Task: estimate the r²SCAN ΔSCF result for the complex formed by B on the Si site and vanadium on the Si site in 4H-silicon carbide (space group #186) (4H polytype, charge 0, on the Si site with 4 C at 1.89 to 1.90 Å and the Si site with 4 C at 1.88 to 1.89 Å, atom: V with 4 C at 1.90 to 1.96 Å, part of the defect) (remark: such values missed their lab check, which had only other elements).
Answer: core-level V 2p binding-energy shift (relative to vanadium (V, which isn't a vacancy) on Si's site at charge +1) -0.46 eV, initial-state part of the V 2p shift (relative to vanadium (V, which isn't a vacancy) on Si's site at charge +1) -0.44 eV and final-state (screening) part of the V 2p shift (relative to vanadium (V, which isn't a vacancy) on Si's site at charge +1) -0.02 eV